{"formula": "Si substituting for Mo at the coincidence interface of tetragonal MoSi2(110) with O-terminated α-quartz SiO2(0001)", "case": "antisite at the most stable site, one per 1.59 nm², 9:7 coincidence cell, 19° rotation, SiO2 strained by 4.4% and 4%", "xc": "DFT-r2SCAN", "remark": "an idealized interface, with no sites tried inside the SiO2; the partner has distorted", "shortest Si-Si distance from the antisite atom [Å]": 2.46, "shortest Si-Mo distance from the antisite atom [Å]": 2.60, "shortest Si-O distance from the antisite atom [Å]": 3.12, "Bader charge of the Si antisite atom [e]": -0.05, "Voronoi volume of the Si antisite atom [Å³]": 16.2}